Simulation summary

[r2SCAN] (01-15)-oriented ScZr₂N₂ surface (#166): r2SCAN molecular adsorption energy of NH₃ = -0.81 eV
[r2SCAN] (3 1 -1)-oriented Sc₂Ta₂C₃ surface (#12): r2SCAN molecular adsorption energy of NH₃ = -0.86 eV
[r2SCAN] (1 1 0)-oriented Heusler Ni₂NbAl surface: r2SCAN molecular adsorption energy of NH₃ = -1.33 eV
[r2SCAN] chervetite (Pb₂V₂O₇), (0 0 1) face: r2SCAN molecular adsorption energy of NH₃ = -0.49 eV
[r2SCAN] (1 0 0)-oriented rock salt LaO surface: r2SCAN molecular adsorption energy of NH₃ = -0.71 eV
[r2SCAN] (11-20)-oriented Fe₅Co₂ surface (#166): r2SCAN molecular adsorption energy of NH₃ = -0.82 eV
[r2SCAN] (0 1 0)-oriented Y₅Sb₄Se surface (#71): r2SCAN molecular adsorption energy of NH₃ = -1.07 eV
[r2SCAN] (0001)-oriented Nb₃VSe₆ surface (#182): r2SCAN molecular adsorption energy of NH₃ = -1.47 eV
[r2SCAN] (1 0 -1)-oriented Tb₃Dy₂S₆ surface (#12): r2SCAN molecular adsorption energy of NH₃ = -0.98 eV
[r2SCAN] (1 1 1)-oriented MnFeAl₁₂ surface (#38): r2SCAN molecular adsorption energy of NH₃ = -1.05 eV
[r2SCAN] (0 0 1)-oriented Tm₄Ni₃Ga surface (#25): r2SCAN molecular adsorption energy of NH₃ = -0.85 eV
[r2SCAN] (11-21)-oriented HfSn₂ surface (#180): r2SCAN molecular adsorption energy of NH₃ = -1.37 eV
[r2SCAN] eta2-CuAl (C2/m), (010) surface: r2SCAN molecular adsorption energy of NH₃ = -0.81 eV
[r2SCAN] HfTaC2 (R-3m), (10-14) surface: r2SCAN molecular adsorption energy of NH₃ = -0.92 eV
[r2SCAN] (1 0 0)-oriented Ho₄SnSe₃ surface (#139): r2SCAN molecular adsorption energy of NH₃ = -1.01 eV
[r2SCAN] (0 0 1)-oriented CeMnSi surface (#129): r2SCAN molecular adsorption energy of NH₃ = -0.76 eV
[r2SCAN] ThPb3 (Pm-3m), (111) surface: r2SCAN molecular adsorption energy of NH₃ = -1.08 eV
[r2SCAN] La4Sb3S (P2/c), (10-1) surface: r2SCAN molecular adsorption energy of NH₃ = -0.86 eV
[r2SCAN] (2 0 1)-oriented PbDy₄Te₃ surface (#65): r2SCAN molecular adsorption energy of NH₃ = -1.09 eV
[r2SCAN] (2 0 -1)-oriented Eu₁₁Zn₆Sb₁₂ surface (#12): r2SCAN molecular adsorption energy of NH₃ = -0.84 eV
[r2SCAN] Ti3VC2Sb2 (P3m1), (0001) surface: r2SCAN molecular adsorption energy of NH₃ = -1.53 eV
[r2SCAN] (1 1 0)-oriented Mg₁₇Al₁₁Pb surface (#8): r2SCAN molecular adsorption energy of NH₃ = -0.91 eV
[r2SCAN] (1 3 1)-oriented Zr₂ZnIn₃ surface (#65): r2SCAN molecular adsorption energy of NH₃ = -1.12 eV
[r2SCAN] (2 1 1)-oriented CeFeB₄ surface (#55): r2SCAN molecular adsorption energy of NH₃ = -0.85 eV
[r2SCAN] (0 2 1)-oriented Dy₃Co₃Zn surface (#63): r2SCAN molecular adsorption energy of NH₃ = -0.98 eV
[r2SCAN] (1 1 0)-oriented FeGa₄Al surface (#140): r2SCAN molecular adsorption energy of NH₃ = -0.71 eV
[r2SCAN] (1 0 1)-oriented ErCoSi surface (#62): r2SCAN molecular adsorption energy of NH₃ = -1.01 eV
[r2SCAN] (0 3 1)-oriented Sc₃Se surface (#62): r2SCAN molecular adsorption energy of NH₃ = -1.15 eV
[r2SCAN] (10-10)-oriented NiAs-type ScTe surface: r2SCAN molecular adsorption energy of NH₃ = -1.07 eV
[r2SCAN] (2 0 1)-oriented Tb₃InS surface (#62): r2SCAN molecular adsorption energy of NH₃ = -1.18 eV
[r2SCAN] (1 1 0)-oriented inverse Heusler Fe₂CoSi surface: r2SCAN molecular adsorption energy of NH₃ = -0.86 eV
[r2SCAN] Sc3As2 (Pnma), (013) surface: r2SCAN molecular adsorption energy of NH₃ = -1.23 eV